At the ωB97M-V/SMD//B3LYP-D4 with no outer waters level, [FeI2(H2O)4]+ in water (octahedral, sextet) shows an intrinsic atomic orbital partial charge on iron of 1.66 e, an average IAO charge per I ligand of -0.55 e, an IAO charge per coordinated H2O (avg.) of 0.11 e, a maximum hydrogen IAO charge of 0.448 e and an atomic spin population of iron of 4.18.